[r2SCAN+U] Ca1 Mn1 O8 S2 [#12]: field gradient Vzz (Ca) = -2.84 ×10²¹ V/m², field gradient's asymmetry (Ca) = 0.66, quadrupole coupling size (Ca) = 2.80 MHz, highest NQR line (Ca) = 0.573 MHz, field gradient Vzz (Mn) = -3.39 ×10²¹ V/m², field gradient's asymmetry (Mn) = 0.38
[r2SCAN] CaLa2Sn [P4/mmm]: states at Fermi level with spin-orbit coupling = 1.01 per eV per atom
[r2SCAN] B2 Co1 Ta1 [#62]: colour CIELAB (L*) = 75, colour CIELAB (a*) = 2, colour CIELAB (b*) = 3, colour CIELAB (C*) = 4
[r2SCAN] CuGa2Se4 [P-42m]: mean Bader basin volume (Cu) = 15.0 Å³, mean Bader basin volume (Ga) = 14.4 Å³, mean Bader basin volume (Se) = 30.0 Å³